Q: What does r2SCAN give for Mg solute atom at the [1-10]-axis Σ3 symmetric tilt CSL boundary on the (111) plane of bcc Mo (1 solute atom per 0.69 nm²) (remark: not checked against measurements)?
A: The free-surface segregation energy, ΔE_seg^FS, relative to substitutional solute in bulk Mo, for the lowest-energy site on either fracture surface (negative = segregation favored) is -1.78 eV.